Calculated properties

Cl/InP(110) with 4.1 Cl atoms nm⁻² adsorbed on the originally clean surface, removal of one surface atom as InCl(g), 1.47 nm^2 surface supercell; HSE06//r2SCAN+rVV10 (remark: not checked against measurements; a rebuilt layer, which a real surface needn't reach; an upper bound); removal energy (at the easiest site found, with any ligands taken from the surface): 2.21 eV
initially bare Al(110), after adsorbing 13.3 Cl per nm², removal of one surface atom as AlCl3(g), 0.90 nm² cell; r2SCAN+rVV10 (remark: not checked against measurements; a rebuilt layer, which a real surface needn't reach; an upper bound); removal energy (at the easiest site found, with any ligands taken from the surface): 0.91 eV